CH₃CH₂OH on the (111) surface of rhodium precovered with 3.0 CH₂CHCH₂ species per nm², 1.01 nm² surface supercell by r2SCAN+rVV10//rev-vdW-DF2 (remark: the same calculation in rev-vdW-DF2 missed its lab check on clean surfaces; the slab's lower magnetic state isn't used) -> adsorption energy E_ads (negative = bound) -0.72 eV